Calculated properties

SrRuNiO₆ (P312), Mn(Ru), 25% Mn / TM / density of states N(E) averaged over approximately E_F ± 0.4 eV: 0.373 states/eV per atom / DOS spin polarization near E_F: 61.74 % / total spin moment m_s of the cell: 6.999 μB / maximum local spin moment: 1.897 μB
Y₅Si₃ (Fmmm) / GGA-PBEsol / density of states N(E) averaged over approximately E_F ± 0.4 eV: 1.094 states/eV per atom